Calculations on NbSTe (space group Imma) with MACE-MPA-0 (machine-learned potential) yield an energy of formation of -0.33 eV per atom.
With MS1, we obtain for BaMoO6Sb (space group P-31c, trigonal) a calculated band gap of 0.00 eV.
With GGA-PBEsol, we obtain for GaMgPd (space group I4mm, tetragonal) a density of states within about 0.2 eV of the Fermi level of 0.281 states/eV per atom, a mean Fermi velocity of 8.534 10⁵ m/s, a shear modulus (Hill average) of 41.41 GPa, a Young's modulus (Hill average) of 108.3 GPa, an elastic constant C11 of 131.0 GPa and an elastic constant C12 of 103.9 GPa.
With GGA-PBEsol, we obtain for AgCu2Rh (space group Pmm2, orthorhombic) a volume of 13.3 Å³ per atom.
With r²SCAN+D3(BJ), we obtain for GaSb5Te9 (space group P3m1, trigonal) a density of 6.377 g/cm³, a mean distance to the nearest neighbour of 2.985 Å, a lattice constant a of 4.233 Å, a lattice constant c of 30.65 Å and a mean distance from the Ga site to its 6 nearest neighbours of 2.914 Å.
With r²SCAN, we obtain for Cs2GeClBr3 (space group Immm) a volume of 37.6 Å³ per atom.
Calculations on boron nitride (space group R3m, rhombohedral) with r²SCAN yield a hole mass (harmonic mean over directions) of 0.669 m_e.
Calculations on KYIn2Cl6 (space group R3) (+3% shear strain between [1-100] and [0001]) with HSE (remark: doubtful) yield a mean electron mass of 0.89 electron masses.